Simulation summary

When the (100) surface of Rh5Pt2 (I4/mmm) (5.4 Å film) is calculated with HSE06 hybrid DFT, the calculated band gap is 0.0 eV.
When a slab cut parallel to the (10-10) plane of SrLaIn (film thickness ~10 Å) is calculated with HSEsol, the calculated band gap is 0.0 eV.
We ran HSE06 hybrid DFT on AgAuIn2Te8 (P-1, #2) and found that its calculated band gap is 0.0 eV.
When Bi2O3 (Pbcn) is calculated with r2SCAN meta-GGA, the calculated band gap is 2.4 eV. In the lab, Bi2O3 (α, monoclinic, P21/c) shows a band gap of 2.85 eV.